According to SG4, triclinic Pb2Cd2SnSe5 (P-1, #2) (external pressure of 4 GPa) (remark: doubtful: the gap is so narrow that the bands may be inverted) has a m_h* (harmonic average over directions) of 0.316 m_0.